Within HSE06@PBE, Ga2AlP3 in No. 119 ((001) plane strained biaxially by -1.6%) is found to have a calculated lowest direct band-gap energy E_dir of 2.631 eV. Within PBEsol, TaTi3Si3Ge in No. 25 is found to have an average volume per atom of 14.8 Å³ per atom. MoWTe4 in No. 187 was studied in TPSS (remark: doubtful: it includes the strain energy of another functional's geometry), where its formation enthalpy equals -0.16 eV/atom. CsCl-type LiAu in Pm-3m (+3.6% shear strain between [001] and [110]) was studied in RPBE, where its electronic DOS in a window of about ±0.2 eV centered on the Fermi energy equals 0.229 states/eV per atom, its mean magnitude of the group velocity on the Fermi surface equals 11.33 10⁵ m/s, its E_strained − E_unstrained equals 2.370 meV atom⁻¹ and its shearing stress equals 1.360 GPa.